Calculated properties

At the DFT (LDA) level, the Al2 Mo1 (010) surface in Cmmm (film thickness 6.1 Å) shows a density of states within about 0.2 eV of the Fermi energy of 0.952 states/eV per atom.

At the DFT-PBEsol level, the Ag1 Li2 P1 (0001) surface in P6<sub>3</sub>/mmc (film thickness 19.0 Å) shows a density of states within about 0.2 eV of the Fermi energy of 0.075 states/eV per atom.

At the r2SCAN+D3(BJ)-ATM level, Ga1 In1 Sb2 in Cm shows a density of states within about 0.2 eV of the Fermi energy of 0.362 states/eV per atom.

According to DFT-PBEsol, the C1 Mo2 N1 Ta2 (100) surface in I-4m2 (film thickness 4.3 Å) has a density of states within about 0.2 eV of the Fermi energy of 0.728 states/eV per atom.

At the DFT-PBE level, AuCu3-type LuGa<sub>3</sub> shows a density of states within about 0.2 eV of the Fermi energy of 0.384 states/eV per atom.

According to MS2, S2 Ta1 in R-3m has a density of states within about 0.2 eV of the Fermi energy of 0.458 states/eV per atom and an average Fermi velocity of 5.626 10⁵ m/s.

At the DFT-PBE level, the delta-Pd<sub>2</sub>Al<sub>3</sub> (0001) surface in P-3m1 (film thickness 10.4 Å) shows a density of states within about 0.2 eV of the Fermi energy of 0.231 states/eV per atom.

At the DFT (LDA) level, Ni1 Sn2 Zn1 in P-3m1 shows a density of states within about 0.2 eV of the Fermi energy of 0.389 states/eV per atom.

At the DFT-PBE level, a two-dimensional (2D) nanosheet of Cr1 Nb1 Se4 in P2/m (2L) shows a density of states within about 0.2 eV of the Fermi energy of 0.340 states/eV per atom, a spin polarization near the Fermi level of 8.04 % and a maximum local spin moment of 2.976 Bohr magnetons.

At the DFT-PBEsol level, Ca1 Sb2 in P2<sub>1</sub>/m shows a density of states within about 0.2 eV of the Fermi energy of 0.339 states/eV per atom.

According to RPBE, the D022 TaAl<sub>3</sub> (100) surface (film thickness 15.3 Å) has a density of states within about 0.2 eV of the Fermi energy of 0.325 states/eV per atom.

At the DFT-PBE level, the Fe1 Mo2 (001) surface in Fmmm (film thickness 19.3 Å) (remark: doubtful) shows a density of states within about 0.2 eV of the Fermi energy of 0.857 states/eV per atom and a maximum local spin moment of 2.247 Bohr magnetons.